PBE run on AlSbV6 in No. 200, constrained to the Nb6AlSb lattice (remark: doubtful) finished: mean NN distance = 2.514 Å
rev-vdW-DF2 run on AlC3Ta4 MAX phase finished: density of electronic states g(E) within roughly 0.4 eV on either side of the Fermi level = 0.296 states/eV per atom
PBE run on BaO2Pb in No. 123 finished: conduction-band effective mass = 0.20 m₀
HSEsol run on AlN (aluminum nitride), -1.6% (10-10) biaxial strain finished: theoretical smallest valence-to-conduction band gap at the same k-point = 5.447 eV; vs measured: unstrained AlN (wurtzite, P63mc): band gap = 6.2 eV (300 K, direct)
PBEsol run on MoN2Zr in No. 123 finished: density = 8.297 g cm⁻³, mean NN distance = 2.205 Å, a-axis lattice constant = 3.118 Å, lattice parameter c = 4.430 Å, average nearest-neighbor distance at the 6-coordinate Mo site = 2.208 Å
LDA run on CuFeO12V4 in No. 2, -0.5% uniaxial strain parallel to [100] finished: longest O bond length in the first coordination shell = 2.004 Å, average transverse strain = 0.016 %
PET-OMat-S (machine-learned potential) run on Ge4VW in No. 26 finished: lowest optical phonon frequency at Γ (imaginary shown as negative) = 92.01 1/cm
revPBE run on InLaSb in No. 109 finished: mean atomic volume = 32.7 Å^3/atom
PBEsol run on CO6Si2 in No. 21 finished: mean atomic volume = 11.7 Å^3/atom
PBE run on BaCaH18Re2 in No. 164, +2.4% uniaxial strain parallel to [0001] finished: theoretical Eg = 3.57 eV
revPBE run on Cu2OSe in No. 166 finished: mean atomic volume = 13.6 Å^3/atom
r2SCAN run on BiCl2PrSe2 in No. 99 finished: net magnetization = 0.33 Bohr magnetons per atom
MACE-MPA-0+D3(BJ) (machine-learned potential) run on S3SeSn2 in No. 156 finished: mean atomic volume = 23.3 Å^3/atom
PET-OMat-S+D3(BJ) (machine-learned potential) run on AlGaO3 in No. 161, -1.5% (0001) biaxial strain finished: E_strained − E_unstrained = 6.541 meV per atom, half-trace of the in-plane stress tensor (compression negative) = -7.788 GPa
MACE-MPA-0 (machine-learned potential) run on 27R-silicon carbide, uniaxial ε_[1-100] = +2%, ε⊥ = 0 finished: E_strained − E_unstrained = 5.938 meV per atom, σ (uniaxial, tension positive) = 8.955 GPa
mBJ run on GeSi in No. 25, +0.8% (001) biaxial strain finished: theoretical Eg = 1.07 eV; vs measured: Si0.5Ge0.5 (alloy, amorphous): optical gap = 1.43 eV (film, hydrogenated a-Si,Ge:H, about 50 at.% Ge, magnetron sputtered, Tauc plot)
HSEsol run on SrFe2P4O14 in P-1, spins ferromagnetic finished: theoretical Eg = 3.61 eV
PBE+D3 run on double perovskite BiCl6Cs2Cu (remark: without LO-TO splitting) finished: ω_max(Γ) = 251 1/cm
PBEsol run on HfZr3Se8 in P1 finished: a-axis lattice constant = 6.276 Å, unit-cell parameter b = 6.549 Å, lattice parameter c = 6.667 Å, density = 6.636 g cm⁻³, mean NN distance = 2.650 Å
SevenNet-l3i5 (machine-learned potential) run on Ge5N8Si in No. 6, +0.5% (001) biaxial strain finished: mean atomic volume = 12.4 Å^3/atom
PBE run on Co2Fe2Ni3Pt in No. 25, -0.8% uniaxial strain parallel to [100] finished: mean atomic volume = 11.8 Å^3/atom
PBEsol run on Cs2PdF6 in Fm-3m, +1% uniaxial strain along [111] finished: conduction-band effective mass = 3.13 m₀
PBEsol run on Re2Se3S, sheet finished: hole effective mass mh* harmonically averaged over directions = 1.374 m₀
PBE run on Ba2O6ScTa in No. 25, -3% uniaxial strain parallel to [100] (remark: doubtful) finished: hole effective mass mh* harmonically averaged over directions = 1.628 m₀
PBE run on AlB3Cr in No. 8, -1% (001) biaxial strain (remark: doubtful) finished: density of electronic states g(E) within roughly 0.2 eV on either side of the Fermi level = 0.166 states/eV per atom
PBE run on InGa4N5 in R3m, +3% shear strain between [11-20] and [1-100] finished: conduction-band effective mass = 0.09 m₀
LDA run on Hf2N4TiV in No. 65 finished: density of electronic states g(E) within roughly 0.2 eV on either side of the Fermi level = 0.430 states/eV per atom, spin polarization near the Fermi level = -0.61 %, maximum local spin moment = 1.038 Bohr magnetons
PBE run on CdMnS2 in No. 166, constrained to the CdMnSe2 lattice finished: maximum local spin moment = 4.374 Bohr magnetons
r2SCAN run on AlAs2B3N2 in No. 8 finished: density = 4.487 g cm⁻³, mean NN distance = 1.776 Å, a-axis lattice constant = 11.56 Å, unit-cell parameter b = 3.141 Å, lattice parameter c = 5.445 Å, β (conventional cell) = 117.3 degrees
SevenNet-0 (machine-learned potential) run on NiAg4 in C2/m finished: isotropic shear modulus μ (Hill approximation) = 15.27 GPa, Young's modulus (Voigt–Reuss–Hill average) = 43.49 GPa, c11 = 113.7 GPa, c12 = 85.18 GPa, c13 = 90.89 GPa, c33 = 100.6 GPa
PBE run on CSi3 in No. 156 finished: density of electronic states g(E) within roughly 0.2 eV on either side of the Fermi level = 0.213 states/eV per atom, average electron speed at the Fermi level = 5.146 10⁵ m/s
PBE run on Li2NbO6Ta in No. 15 finished: mean atomic volume = 12.5 Å^3/atom